First-principles data

r2SCAN gives the Pd$_{2}$B/AlGaN$_{2}$(0001) interface an interfacial energy σ of 1.35 J/m². r²SCAN+rVV10 gives the Ti$_{3}$AlN(110)/ZnSnAs$_{2}$(110) interface a minimum distance across the interface d$_{min}$ of 2.60 Å and a potential step due to the interface dipole of -1.44 eV. r²SCAN+rVV10 with HSE06 band edges predicts that the Pt(110)/VFeSb(110) interface (remark: this method failed a lab check: a barrier's change between two metals on one substrate) has a Schottky barrier Φ$_{n}$ of 0.88 eV and a Schottky barrier Φ$_{p}$ of 0.56 eV. r²SCAN+rVV10 predicts that a film of Ag(001) on MgWO$_{4}$(010) (remark: this method failed a lab check: a work of adhesion's change between two substrates) has an interfacial work of separation of 0.56 J/m², an effective work of adhesion min(W$_{sep}$, 2γ_metal) of 0.56 J/m² and a wetting angle of 125 °. r²SCAN+rVV10 gives the Fe(110)/LaLuO$_{3}$(100) interface (remark: this method failed a lab check: work of separation) an interfacial work of separation of 1.79 J/m². r²SCAN+rVV10 gives the SrMg(110)/InNbO$_{4}$(110) interface (remark: this method failed a lab check: work of separation) an interfacial work of separation of 2.52 J/m². r²SCAN+rVV10 with HSE06 band edges predicts that Pnma LaRhO3(001) on F-43m AlAs(110) has an E$_{v}$(LaRhO$_{3}$) - E$_{v}$(AlAs) of -0.92 eV and an E$_{c}$(LaRhO$_{3}$) - E$_{c}$(AlAs) of -0.76 eV. dielectric-dependent PBE0 gives a Nb$_{0.7}$Hf$_{0.3}$O$_{2.01}$N$_{0.22}$/GaN gate stack (remark: a learned potential made the glass) a theoretical electronic band gap of the insulating layer of 4.440 eV. r2SCAN predicts that the Hf/Ga$_{2}$AsSb(110) interface has an interfacial energy σ of -0.63 J/m². r²SCAN+rVV10 with HSE06 band edges gives a film of TiN(001) on ScPO$_{4}$(100) a Schottky barrier Φ$_{n}$ of 1.14 eV. r²SCAN with HSE06 band edges gives the Rh$_{2}$Si/Si(111) interface, with interfacial N (remark: this method failed its lab check) a Schottky barrier Φ$_{n}$ of 0.74 eV and a Schottky barrier Φ$_{p}$ of 0.38 eV. r²SCAN+rVV10 with HSE06 band edges gives the α-W(110)/cubic Pr$_{2}$O$_{3}$(110) interface (remark: this method failed a lab check: a barrier's change between two metals on one substrate; 4f levels left out) a Schottky barrier Φ$_{n}$ of 1.30 eV and a Schottky barrier Φ$_{p}$ of 3.74 eV. r2SCAN predicts that ScRu on diamond(110) has an interfacial energy σ of 3.30 J/m². r²SCAN+rVV10 gives a film of Na(110) on polar orthorhombic hafnia-type HfO$_{2}$(100) (remark: this method failed a lab check: a work of adhesion's change between two substrates) an interfacial work of separation of 0.88 J/m², an effective work of adhesion min(W$_{sep}$, 2γ_metal) of 0.53 J/m² and a wetting angle of 0 °. r²SCAN+rVV10 predicts that P63/mmc Pr(0001) on P63/mmc V2AlC(0001) has an interfacial work of separation of 2.98 J/m², a minimum distance across the interface d$_{min}$ of 2.82 Å and a V$_{CPD}$ of -1.59 eV. r²SCAN+rVV10 predicts that Pnma SrHfO3(010) on Fd-3m Ge(100) has an interfacial work of separation of 1.14 J/m², a closest atomic contact across the interface of 1.87 Å and an interface dipole barrier of -1.11 eV. r²SCAN+rVV10 with HSE06 band edges gives the TbAs(100)/Bi$_{2}$Se$_{3}$(0001) interface (remark: this method failed a lab check: a barrier's change between two metals on one substrate; 4f levels left out) a Schottky barrier Φ$_{p}$ of 1.15 eV. r²SCAN+rVV10 predicts that the SrGa$_{4}$(101)/AlF$_{3}$(11-20) interface has a minimum distance across the interface d$_{min}$ of 2.35 Å and a potential step due to the interface dipole of -2.60 eV. r²SCAN+rVV10 gives the WN(10-10)/CsN$_{3}$(110) interface (remark: this method failed a lab check: work of separation) an interfacial work of separation of 0.22 J/m². r2SCAN gives NiSi$_{0.5}$Ge$_{0.5}$(010)/Si$_{0.5}$Ge$_{0.5}$(001) interface with Sn substituted for Ge or Si (0.81×10¹⁴ cm⁻²) (remark: an idealized interface; this method failed its lab check) a segregation energy from bulk Si$_{0.5}$Ge$_{0.5}$ of -0.33 eV, a segregation energy from bulk NiSi$_{0.5}$Ge$_{0.5}$ of -0.38 eV and an electron barrier change due to interface doping, Φ$_{Bn}$(doped) − Φ$_{Bn}$(clean) of -0.02 eV. r2SCAN gives the ZrNi/InGaP$_{2}$(001) interface an interfacial energy σ of -0.89 J/m². r²SCAN+rVV10 predicts that Pm-3m MgAu(100) on Cmce LaOS(111) (remark: this method failed a lab check: work of separation) has an interfacial work of separation of 1.69 J/m². r²SCAN+rVV10 predicts that the GaGeTe(0001)/YAlO$_{3}$(110) interface has an interfacial work of separation of 0.33 J/m², a minimum distance across the interface d$_{min}$ of 3.20 Å and a potential step due to the interface dipole of -0.12 eV. r²SCAN+rVV10 predicts that a film of Ca(001) on ScN(001) (remark: this method failed its lab check) has an interfacial work of separation of 0.89 J/m², an effective work of adhesion min(W$_{sep}$, 2γ_metal) of 0.89 J/m² and a wetting angle of 52 °.